- pristine (100) surface of TiN, reaction Ru(cymene)(chd) → Ru(chd)* + cymene* (Ru(cymene)(chd) = (1,3-cyclohexadiene)(p-cymene)ruthenium) at a full inhibitor layer of acetylacetone (enol) (bound by Hacac → C5H7O2* + ½ H2; 3.4 per nm²), less one molecule per cell,, 1.78 nm² of surface per supercell: r2SCAN+rVV10 (remark: not checked against measurements; from a constrained structure, not a true saddle; its electronic state is in doubt) activation energy E$_{a}$ referenced to the adsorbed state 5.07 eV
- OH-terminated amorphous HfO$_{2}$ (6.7 OH nm⁻²), reaction O-H* + MoCl5 → O-MoCl4* + HCl at a full inhibitor layer of acetylacetone (enol) (bound by Hacac + OH* → C5H7O2* + H2O; 3.3 per nm²), 1.19 nm² of surface per supercell: HSE06-D3(BJ)//r2SCAN+rVV10 (remark: not checked against measurements; an electron may have moved between the precursor and the surface; from a constrained structure, not a true saddle; its electronic state is in doubt; one patch of a glass that a learned potential made; the adsorbed precursor is ionized, so this holds only at about one per cell) activation energy E$_{a}$ referenced to the adsorbed state 0.80 eV
- amorphous Si3N4 with 4.3 NH2 and 4.3 NH per nm², carrying the product of N-H* + CoCp2 → N-Co(C5H5)* + CpH, reaction Co(C5H5)* + H2 → CoH* + CpH, 1.16 nm² cell: r2SCAN+rVV10 (remark: not checked against measurements; a bond of the adsorbed molecule is much longer than in the gas; includes a rearrangement of the surface; its edge-sharing tetrahedra may be unusually reactive; one patch of a glass that a learned potential made; the precursor's own reaction is doubtful; the reference surface relaxed to a lower form; the slab has a lower form) activation energy E$_{a}$ referenced to the adsorbed state 0.71 eV